Simulation summary

Formula	Space group	System	Functional	Remark	Result
amorphous In-Ga-Zn oxide (In:Ga:Zn = 1:3:6)	-	O atom (bonded to 1 Ga and 3 Zn; 2.46 Å from the defect) at an O vacancy holding one H (charge -1; as H on metal; the missing O was bonded to 2 Ga and 2 Zn; nearest metals Ga at 1.3 Å, Zn at 1.8 Å, Zn at 2.0 Å, Zn at 3.1 Å and Ga at 3.6 Å)	HSE06 on r²SCAN geometries	such values missed their lab check; a learned potential made the glass; metals trap two of the electrons, and in HSE06 such forms are almost never as stable as charge +1; includes a lasting rearrangement of the glass	quadrupole coupling C_Q of ¹⁷O 1.18 MHz
clean Si(100)-p(2×2) surface with asymmetric dimers	-	C atom (bonded to 2 C and N) of intact adsorbed aniline, coverage 0.85 × 10¹⁴ cm⁻²	HSE06 ΔSCF on r²SCAN+rVV10 geometries	less sure, as electrons probably drifted into a level that the hole pulls down	core-level C 1s binding energy (from the vacuum level of the adsorbate-free surface, calibrated to one measured line) 290.92 eV
ScRuSi	P-62m	r2SCAN structure	r²SCAN with spin–orbit coupling	-	product ρλ of resistivity and mean free path (constant mean free path, along a) 206 ×10⁻¹⁶ Ω m²; product ρλ of resistivity and mean free path (constant mean free path, along c) 13.6 ×10⁻¹⁶ Ω m²; product ρλ of resistivity and mean free path (constant mean free path, from the conductivity's mean over directions) 36.1 ×10⁻¹⁶ Ω m²
polar orthorhombic (Pca21) Hf0.5Zr0.5O2 with Ge on 6.25% of the cation sites	-	clamped to the polar phase's (001) plane at 0% biaxial strain, in its own lowest orientation, one quasi-random Hf15Zr15Ge2O64 cell	HSE06 on r²SCAN+rVV10 geometries	not checked against measurements	energy relative to the polar Pca21 film 0.0 meV per formula unit
Ta2N	P-31m	Co on N's site, the lowest of the inequivalent sites	PBEsol on r²SCAN geometries	not checked against measurements	solution energy (against bulk Co and N2) 5.78 eV
amorphous InGaZnO4 quenched at 270 K/ps	-	O atom (neighbours Ga at 1.83 Å (which has 4 O), Zn at 2.07 Å (4 O), Zn at 2.07 Å (3 O), In at 2.14 Å (6 O); 3.06 Å from the defect) at an O vacancy (charge +2; the missing O was bonded to 1 In, 1 Ga and 1 Zn; nearest metals Zn at 2.1 Å, In at 2.5 Å, Ga at 3.0 Å, Ga at 3.1 Å and Ga at 3.5 Å)	r²SCAN with half a core hole	such values missed their lab check; a learned potential made the glass	shift of the onset of the O K-edge absorption (relative to the same atom without the defect) 0.71 eV; shift of the centroid of the O K-edge absorption (relative to the same atom without the defect) 0.37 eV
TiN	Fm-3m, no. 225	vacancy-assisted Al migration, substitutional on the Ti site, paired with a Ti vacancy, chemical potentials limited by the elemental phases or spontaneous vacancy formation, competing compounds neglected	r2SCAN meta-GGA	this method missed its lab check; diffusion in real samples may be far faster	activation energy of diffusion with equilibrium vacancies (Ti-rich) 5.89 eV; activation energy of diffusion with equilibrium vacancies (N-rich) 3.68 eV
polar Pca2₁ phase of Hf0.5Zr0.5O2 with 6.25 cat.% Mg and compensating vacancies on 3.12% of O sites	-	(001)-oriented film at +2% biaxial strain, single Hf15Zr15Mg2O62 special quasirandom structure	DFT (PBEsol)	not checked against measurements	mean static permittivity (at fixed strain) 26.4; static permittivity normal to the film (at fixed strain) 27.8; mean optical permittivity 5.15; static permittivity along the long axis a (at fixed strain) 22.3; static permittivity along b (at fixed strain) 29.1; static permittivity along the polar axis c (at fixed strain) 27.8